Simulation summary

[r2SCAN] GaAlAs2Sb4 (Cm) (remark: without LO-TO splitting): highest Γ-point phonon frequency = 270 cm-1